1. La4SbSi2 in I-42d, substitutional Cu on the Si site (Cu_Si), 1-in-8 replacement: DFT-HSE06 substitution energy E_sub 1.8 eV